Hf1 O2 in Pca21, zirconium–zirconium defect pair (Zr_Hf–Zr_Hf), charge -1, spin 1/2, about C1 symmetry, nucleus: O with 2 Hf at 2.11 to 2.12 Å and 2 Zr at 2.20 to 2.26 Å, 2.2 Å from the atom with the most spin | PBEsol on HSE06 geometries (remark: the electron may be partly the host's own) | isotropic ¹⁷O hyperfine coupling a: -2.84 MHz | axial ¹⁷O hyperfine coupling b (A∥ = a + 2b): -5.52 MHz | quadrupole coupling eQVzz/h of ¹⁷O: 1.13 MHz | net spin on the atom (in its Voronoi cell): 0.072 electrons
Mg1 O1 in Fm-3m, hafnium replacing magnesium (Hf_Mg), charge 0, spin 1, about C2h symmetry, nucleus: O with 5 Mg at 2.03 to 2.18 Å and 1 Hf at 2.21 Å, 2.21 Å from the atom with the most spin, mean of 2 alike | hybrid DFT (HSE06) | isotropic ¹⁷O hyperfine coupling a: -9.70 MHz | axial ¹⁷O hyperfine coupling b (A∥ = a + 2b): -2.27 MHz | quadrupole coupling eQVzz/h of ¹⁷O: 0.55 MHz | field-gradient asymmetry η: 0.19 | net spin on the atom (in its Voronoi cell): 0.085 electrons | net s spin on the atom (in its PAW sphere): 0.002 electrons
monoclinic ZrO2 in P21/c, aluminum–hydrogen defect pair (Al_Zr–H_i), charge +1, spin 1/2, about C1 symmetry, nucleus: O with 3 Zr at 2.14 to 2.23 Å, with the most spin | DD-PBE0 on HSE06 geometries (remark: a lower, rearranged state exists) | isotropic ¹⁷O hyperfine coupling a: -47.0 MHz | axial ¹⁷O hyperfine coupling b (A∥ = a + 2b): -115 MHz | quadrupole coupling eQVzz/h of ¹⁷O: -12.2 MHz | net spin on the atom (in its Voronoi cell): 0.743 electrons
ordered Hf0.5Zr0.5O2 in Pc, lanthanum–lanthanum defect pair (La_Zr–La_Zr), polar orthorhombic phase, Hf and Zr in alternate (001) planes, charge -1, spin 1/2, about C1 symmetry, nucleus: O with 1 O at 2.06 Å, 2 Hf at 2.17 to 2.36 Å and 2 Zr at 2.23 to 2.27 Å, 2.06 Å from the atom with the most spin | r2SCAN on HSE06 geometries (remark: this charge is never the stable one; in a test radical the isotropic part was over 25% off the all-electron value) | isotropic ¹⁷O hyperfine coupling a: -91.3 MHz | axial ¹⁷O hyperfine coupling b (A∥ = a + 2b): -63.0 MHz
α-Al2O3 in R-3c, Au on Al's site, charge 0, spin 1, about C3 symmetry, nucleus: O with 3 Al at 1.82 to 1.95 Å and 1 Au at 2.06 Å, 2.06 Å from the atom with the most spin, mean of 3 alike | DD-PBE0 on HSE06 geometries | isotropic ¹⁷O hyperfine coupling a: -35.4 MHz | axial ¹⁷O hyperfine coupling b (A∥ = a + 2b): -14.5 MHz | quadrupole coupling eQVzz/h of ¹⁷O: -3.72 MHz | net spin on the atom (in its Voronoi cell): 0.155 electrons
alpha-quartz SiO2, gallium–germanium defect pair (Ga_Si–Ge_Si), charge +1, spin 1, about C1 symmetry, nucleus: O with 1 Ge at 1.83 Å and 1 Ga at 1.95 Å, with the most spin | r2SCAN on HSE06 geometries (remark: in a test radical the isotropic part was over 25% off the all-electron value) | isotropic ¹⁷O hyperfine coupling a: -42.9 MHz | axial ¹⁷O hyperfine coupling b (A∥ = a + 2b): -56.8 MHz
monoclinic Ga2O3, magnesium–nitrogen defect pair (Mg_Ga–N_O), charge +3, spin 1/2, on the O site with 3 Ga at a mean 1.91 Å and the Ga site with 6 O at a mean 2.00 Å, about C1 symmetry, nucleus: O with 1 N at 1.34 Å, 1 Ga at 1.98 Å and 1 Mg at 2.17 Å, 1.34 Å from the atom with the most spin | PBEsol on HSE06 geometries | isotropic ¹⁷O hyperfine coupling a: -15.1 MHz | axial ¹⁷O hyperfine coupling b (A∥ = a + 2b): -26.7 MHz | quadrupole coupling eQVzz/h of ¹⁷O: -11.6 MHz | net spin on the atom (in its Voronoi cell): 0.153 electrons
wurtzite ZnO in P63mc, Ir on Zn's site, charge +1, spin 1, about Cs symmetry, nucleus: O with 4 Zn at 1.95 to 1.97 Å, 4.97 Å from the atom with the most spin, mean of 2 alike | PBEsol on HSE06 geometries | isotropic ¹⁷O hyperfine coupling a: -3.71 MHz | axial ¹⁷O hyperfine coupling b (A∥ = a + 2b): -0.68 MHz | quadrupole coupling eQVzz/h of ¹⁷O: -0.46 MHz | net spin on the atom (in its Voronoi cell): 0.009 electrons
cubic Y2O3 in Ia-3, Bi on Y's site, charge -1, spin 1/2, on the Y site with 6 O at a mean 2.28 Å, about C3 symmetry, nucleus: O with 3 Y at 2.20 to 2.30 Å and 1 Bi at 2.37 Å, 2.37 Å from the atom with the most spin, mean of 3 alike | DD-PBE0 on HSE06 geometries (remark: this charge is never the stable one) | isotropic ¹⁷O hyperfine coupling a: -22.3 MHz | axial ¹⁷O hyperfine coupling b (A∥ = a + 2b): -6.89 MHz | quadrupole coupling eQVzz/h of ¹⁷O: -2.15 MHz | net spin on the atom (in its Voronoi cell): 0.059 electrons